Computed values

the product complex of the gas-phase protolysis Al(CH3CH(CH3)O)(CH3)2 + HCOOH → Al(HCOO)(CH3)2 + CH3CH(CH3)OH, singlet by PW6B95-D3(BJ)//ωB97X-D3(BJ) (remark: not checked against measurements) → enthalpy at 298 K relative to the separated reactants -152.0 kJ/mol
reactant-complex minimum on the gas-phase potential energy surface for CH3CH2OH + SiF(OSiH3)3 → HF + Si(OSiH3)3(OCH2CH3), singlet; second reactant: a molecular model of a fluoride; surface modeled: silica by PBE0-D3(BJ)//ωB97X-D3(BJ) (remark: not checked against measurements) → enthalpy at 298 K relative to the separated reactants -28.5 kJ/mol
the reactant complex of the gas-phase abstraction MoO2F2 + SiH3 → MoO2F + SiH3F, doublet by PBE0-D3(BJ)//ωB97X-D3(BJ) (remark: not checked against measurements) → enthalpy at 298 K relative to the separated reactants -20.9 kJ/mol
the reactant complex of the gas-phase oxidative addition Ir(acac)(cod) + HI → IrH(acac)(cod)I, singlet; acac: acetylacetonate, cod: 1,5-cyclooctadiene by PBE0-D3(BJ)//ωB97X-D3(BJ) (remark: not checked against measurements) → enthalpy at 298 K relative to the separated reactants -61.1 kJ/mol
intermediate of the gas-phase ligand exchange Pt(MeCp)(CH3)3 + AlH3 → PtH(MeCp)(CH3)2 + AlH2(CH3), on the singlet surface, new bonds made with the old ones still present by PW6B95-D3(BJ)//ωB97X-D3(BJ) (remark: not checked against measurements) → enthalpy at 298 K relative to the separated reactants -31.8 kJ/mol
intermediate of the gas-phase reaction MoO2Br2 + Si(NH2)3 → MoO2Br + SiBr(NH2)3, doublet, with both the old and the new bonds; second reactant: a molecular model of a K centre, which is a threefold Si with an unpaired electron; surface modeled: silicon nitride by PW6B95-D3(BJ)//ωB97X-D3(BJ) (remark: not checked against measurements) → enthalpy at 298 K relative to the separated reactants -176.5 kJ/mol
the reactant complex of the gas-phase protolysis TaCl5 + HN(CH3)2 → Ta(N(CH3)2)Cl4 + HCl, singlet by ωB97M-V//ωB97X-D3(BJ) (remark: not checked against measurements) → enthalpy at 298 K relative to the separated reactants -131.7 kJ/mol
encounter complex for gas-phase conversion of AlCl3 and Si2H6 into AlHCl2 and SiH3SiH2Cl by ligand exchange, multiplicity: singlet by PW6B95-D3(BJ)//ωB97X-D3(BJ) (remark: not checked against measurements) → enthalpy at 298 K relative to the separated reactants -37.1 kJ/mol
product complex of the gas-phase reaction Si(CH3)3(N(CH3)2) + Si(OH)3(Si(OH)3) → Si(CH3)3(Si(OH)3) + Si(OH)3(N(CH3)2), singlet; second reactant: a molecular model of an oxygen vacancy, which is an Si-Si bond; surface modeled: silica by PBE0-D3(BJ)//ωB97X-D3(BJ) (remark: not checked against measurements) → enthalpy at 298 K relative to the separated reactants -77.3 kJ/mol
pre-reaction complex of the gas-phase reaction Si(CH3)3(OCH3) + Si(OH)2(OSiH3)2 → Si(CH3)3(OSi(OH)(OSiH3)2) + CH3OH, singlet; second reactant: a molecular model of a geminal silanol; surface modeled: silica by PBE0-D3(BJ)//ωB97X-D3(BJ) (remark: not checked against measurements) → enthalpy at 298 K relative to the separated reactants -44.9 kJ/mol
product complex of the gas-phase protolysis Ir(MeCp)(chd) + N2H4 → Ir(NH2NH)(chd) + MeCpH, singlet; MeCpH: 1-methylcyclopentadiene, chd: 1,3-cyclohexadiene by PW6B95-D3(BJ)//ωB97X-D3(BJ) (remark: not checked against measurements) → enthalpy at 298 K relative to the separated reactants 94.1 kJ/mol
reactant complex of the gas-phase oxidative addition RhCp(CO) + HI → RhHCpI(CO), multiplicity: singlet by PW6B95-D3(BJ)//ωB97X-D3(BJ) (remark: not checked against measurements) → enthalpy at 298 K relative to the separated reactants -95.6 kJ/mol
intermediate of the gas-phase ligand exchange Ta((CH3)3CN)(N(CH3)2)3 + AlH3 → TaH((CH3)3CN)(N(CH3)2)2 + AlH2(N(CH3)2), on the singlet surface, new bonds made with the old ones still present by r2SCAN-D4//ωB97X-D3(BJ) (remark: not checked against measurements) → enthalpy at 298 K relative to the separated reactants -157.5 kJ/mol
HfI4···SiH3NHSiH3 reactant complex leading to Hf(N(SiH3)2)I3 and HI in the gas phase, singlet; second reactant: a molecular model of an imide bridge; surface modeled: silicon nitride by PW6B95-D3(BJ)//ωB97X-D3(BJ) (remark: not checked against measurements) → enthalpy at 298 K relative to the separated reactants -68.9 kJ/mol
reactant complex of the gas-phase protolysis Ir(EtCp)(chd) + HCl → Ir(chd)Cl + EtCpH, singlet; EtCpH: 1-ethylcyclopentadiene, chd: 1,3-cyclohexadiene by PBE0-D3(BJ)//ωB97X-D3(BJ) (remark: not checked against measurements) → enthalpy at 298 K relative to the separated reactants -28.5 kJ/mol
intermediate of the gas-phase reaction Ru(C2H5)Cp(CO)2 + Si(NH2)4 → Ru(NH2)Cp(CO)2 + Si(NH2)3(CH2CH3), singlet, with both the old and the new bonds, off the path; second reactant: a molecular model of an amino group; surface modeled: silicon nitride by PW6B95-D3(BJ)//ωB97X-D3(BJ) (remark: not checked against measurements) → enthalpy at 298 K relative to the separated reactants 148.7 kJ/mol
product complex of the gas-phase ligand exchange Rh(C2H4)2(acac) + AlH3 → RhH(C2H4)2 + AlH2(acac), singlet; acac: acetylacetonate by r2SCAN-D4//ωB97X-D3(BJ) (remark: not checked against measurements) → enthalpy at 298 K relative to the separated reactants -261.8 kJ/mol
the reactant complex of the gas-phase ligand exchange NbBr5 + AlI3 → NbBr4I + AlBrI2, singlet by PBE0-D3(BJ)//ωB97X-D3(BJ) (remark: not checked against measurements) → enthalpy at 298 K relative to the separated reactants -58.3 kJ/mol
intermediate minimum on the potential energy surface for the gas-phase ligand exchange MoI4 + AlH3 → MoHI3 + AlH2I, triplet, with both the old and the new bonds, off the path by PW6B95-D3(BJ)//ωB97X-D3(BJ) (remark: not checked against measurements) → enthalpy at 298 K relative to the separated reactants -110.5 kJ/mol
product complex of the gas-phase protolysis Nb((CH3)3CN)(N(CH3)2)3 + HCOOH → Nb((CH3)3CN)(N(CH3)2)2(HCOO) + HN(CH3)2, multiplicity: singlet by PBE0-D3(BJ)//ωB97X-D3(BJ) (remark: not checked against measurements) → enthalpy at 298 K relative to the separated reactants -145.0 kJ/mol
reactant complex of the gas-phase reaction Hf(N(CH3)2)3Cp + Si(NH2)4 → Hf(NHSi(NH2)3)(N(CH3)2)3 + CpH, singlet; second reactant: a molecular model of an amino group; surface modeled: silicon nitride by PBE0-D3(BJ)//ωB97X-D3(BJ) (remark: not checked against measurements) → enthalpy at 298 K relative to the separated reactants -27.1 kJ/mol
product complex of the gas-phase reaction Ru(C2H5)Cp(CO)2 + SiH(OSiH3)3 → RuHCp(CO)2 + Si(OSiH3)3(CH2CH3), singlet; second reactant: a molecular model of a hydride; surface modeled: silica by ωB97M-V//ωB97X-D3(BJ) (remark: not checked against measurements) → enthalpy at 298 K relative to the separated reactants -108.6 kJ/mol
WCl5···Si(OOH)(OSiH3)3 reactant complex leading to W(OOSi(OSiH3)3)Cl4 and HCl in the gas phase, doublet; second reactant: a molecular model of a hydroperoxide; surface modeled: silica by PW6B95-D3(BJ)//ωB97X-D3(BJ) (remark: not checked against measurements; strong spin-orbit coupling is left out) → enthalpy at 298 K relative to the separated reactants -88.9 kJ/mol
prereaction complex for gas-phase formation of RuH(C6H6)(CH3O) from Ru(C6H6) and CH3OH by oxidative addition (OA), triplet state by PW6B95-D3(BJ)//ωB97X-D3(BJ) (ωB97X-V for some structures) (remark: not checked against measurements) → enthalpy at 298 K relative to the separated reactants -52.6 kJ/mol